DFT results

Crystal; Symmetry; Case; Theory; Remark; Result
monoclinic NbTiHf2O8; P2/m; with the lattice vectors of Hf2TiVO8; GGA-PBE; doubtful; "density of states within about 0.4 eV of the Fermi level 0.310 states/eV per atom; spin polarisation near the Fermi level 27.38 %"
rhombohedral TiZr2Hf2Se10; R-3m; -; r²SCAN+rVV10; -; density of states within about 0.4 eV of the Fermi level 0.339 states/eV per atom
trigonal C7Si5; P3m1; -; GGA-PBEsol; -; density of states within about 0.4 eV of the Fermi level 0.160 states/eV per atom
LiFeS2; C2/m; +3% biaxial strain in the (001) plane; PW91; doubtful; density of states within about 0.4 eV of the Fermi level 0.723 states/eV per atom